Simulation summary

compound & space group & theory & remark & heat of formation [eV/atom] \\
\hline
hexagonal AuYO$_{2}$ & P6$_{3}$/mmc & DFT-PBEsol & - & -2.31 \\
trigonal NbTaZnSr$_{3}$O$_{9}$ & P3m1 & MACE-MPA-0 (machine-learned potential) & - & -2.90 \\
Ca2GeF8 & C2/m & WC & doubtful: it includes the strain energy of another functional's geometry & -3.45 \\
monoclinic ordered MgTe$_{0.5}$S$_{2.5}$ & C2/c & MS2 & doubtful: it includes the strain energy of another functional's geometry & -0.64 \\
C12H10P2Te2 & P1 & rVV10 & doubtful: it relaxed to a cell whose proportions differ from the given one's by over 8% & 0.12 \\
monoclinic HfSn$_{2}$Cl$_{8}$ & C2/m & rev-vdW-DF2 & - & -1.54 \\
tetragonal MnGe$_{4}$Se$_{5}$ & I4 & PET-OMat-S (machine-learned potential) & not the ground state & -0.24 \\
rhombohedral YCsS$_{2}$ & R-3m & DFT-HSE06 & - & -2.03 \\
trigonal Ti$_{3}$HfC$_{2}$Se$_{2}$ & P3m1 & MS-PBEl & - & -1.11 \\
trigonal Al$_{2}$MoNb$_{3}$B$_{2}$ & P3m1 & DFT-PBEsol & - & -0.42 \\
orthorhombic Ga$_{5}$In$_{3}$N$_{5}$As$_{3}$ & Pmm2 & DFT-HSE06 & doubtful: it includes the strain energy of another functional's geometry & -0.10 \\
tetragonal Nb$_{4}$Ta$_{5}$ & I4/mmm & PET-OMat-S (machine-learned potential) & - & 0.00 \\
monoclinic Sn$_{2}$Cu$_{2}$Ca & C2/m & revTPSS & doubtful: it includes the strain energy of another functional's geometry & -0.35 \\
Mo2CrNbN4 & P-3m1 & MACE-MPA-0 (machine-learned potential) & - & -0.56 \\
Fe9O10 & P-1 & DFT-PBEsol & not the ground state & -0.96 \\
tetragonal PdSrS & I4$_{1}$md & vdW-DF2 & - & -1.36 \\